Computed values

According to r2SCAN with HSE06 band edges, a Li interstitial defect (Li(i)) in palmierite-type Sr3(PO4)2 (remark: further charges may be stable) has a unpaired electrons (charge +1) of 0.00 and a unpaired electrons (charge 0) of 1. According to r2SCAN with HSE06 band edges, a Be vacancy defect (v(Be)) in Zn3BeSe4 [#121] has a unpaired electrons (charge +3) of 1, a unpaired electrons (charge 0) of 0.00, a unpaired electrons (charge -1) of 1 and a unpaired electrons (charge -2) of 0.00. According to r2SCAN+rVV10 with HSE06 band edges, an In vacancy defect (v(In)) in In2AlSb3 [#119] has a unpaired electrons (charge 0) of 1, a unpaired electrons (charge -1) of 0.00, a unpaired electrons (charge -2) of 1 and a unpaired electrons (charge -3) of 0.00. At the r2SCAN with HSE06 band edges level, S-site P (P(S)) in Ga2S3 [#44] (4d site at (0, 0.33, 0.24)) (remark: further charges may be stable) shows a unpaired electrons (charge 0) of 1 and a unpaired electrons (charge -1) of 0.00.